First-principles data

[r2SCAN+rVV10] LiH5C3O4 (P21/c): mass density = 1.58 g/cc, decomposition energy ΔEd (compound minus competing phases) = 155 meV atom⁻¹, atomisation energy per atom = 4.61 eV atom⁻¹
[r2SCAN+rVV10] Ba9NZn4 (I4/m): mass density = 4.74 g/cc, decomposition energy ΔEd (compound minus competing phases) = 42 meV atom⁻¹, atomisation energy per atom = 2.47 eV atom⁻¹, DOS at the Fermi level = 0.89 per eV per atom
[r2SCAN+rVV10] Ag3As2Sr (C2/m): mass density = 7.32 g/cc, atomisation energy per atom = 3.31 eV atom⁻¹, DOS at the Fermi level = 0.562 per eV per atom
[r²SCAN] β-AsLiSe2: mass density = 4.37 g/cc, decomposition energy ΔEd (compound minus competing phases) = -14 meV atom⁻¹, atomisation energy per atom = 3.01 eV atom⁻¹
[r2SCAN+U+rVV10] Cl4MnZn (Cmcm): mass density = 3.21 g/cc, decomposition energy ΔEd (compound minus competing phases) = 25 meV atom⁻¹
[r2SCAN+rVV10] hexagonal GaInO3 (P63/mmc): mass density = 6.74 g/cc, decomposition energy ΔEd (compound minus competing phases) = -5 meV atom⁻¹, atomisation energy per atom = 4.85 eV atom⁻¹
[r2SCAN+rVV10] MgCdSi2As4 (I-4): mass density = 4.37 g/cc, decomposition energy ΔEd (compound minus competing phases) = -1 meV atom⁻¹, atomisation energy per atom = 3.43 eV atom⁻¹
[r²SCAN] NiSiV6 (Pm-3): mass density = 6.44 g/cc, decomposition energy ΔEd (compound minus competing phases) = 26 meV atom⁻¹, atomisation energy per atom = 4.98 eV atom⁻¹, DOS at the Fermi level = 1.12 per eV per atom
[r2SCAN+rVV10] Ba3In2O6 (I4/mmm): mass density = 6.49 g/cc, decomposition energy ΔEd (compound minus competing phases) = -20 meV atom⁻¹, atomisation energy per atom = 5.12 eV atom⁻¹
[r²SCAN] F3Na4 (R-3m): mass density = 2.35 g/cc, decomposition energy ΔEd (compound minus competing phases) = 50 meV atom⁻¹, atomisation energy per atom = 3.47 eV atom⁻¹, DOS at the Fermi level = 0.06 per eV per atom
[r²SCAN] L12 LuPt3 (Pm-3m): mass density = 18.98 g/cc, decomposition energy ΔEd (compound minus competing phases) = -173 meV atom⁻¹, atomisation energy per atom = 6.46 eV atom⁻¹, DOS at the Fermi level = 0.74 per eV per atom
[r²SCAN] Cu3La2Pd (Pmma): mass density = 7.54 g/cc, decomposition energy ΔEd (compound minus competing phases) = 9 meV atom⁻¹, atomisation energy per atom = 4.32 eV atom⁻¹, DOS at the Fermi level = 0.71 per eV per atom